Task: estimate the PBEsol result for the zirconium platinum silicide Zr$_2$PtSi$_2$ [P4/mbm].
Answer: C$_{33}$ 236.2 GPa, C$_{44}$ 121.7 GPa, Voigt-Reuss-Hill Poisson ratio ν$_{VRH}$ 0.274, longitudinal acoustic velocity (polycrystalline average) 5.905 km/s, polycrystalline transverse sound velocity 3.294 km/s and Debye temperature from elastic wave velocities 428.8 K